Formula	Space group	Functional	Theoretical smallest direct gap [eV]	Hole mass (harmonic mean over directions) [m_e]
CuHg2InTeS3	P1, no. 1	HISS+SOC	1.049	0.262